When Ni₁₂AlAgCu₂ (P1̄) is calculated with PBEsol (remark: doubtful: it relaxed to a cell whose proportions differ from the given one's by over 8%), the net moment is 0.3 μB per atom.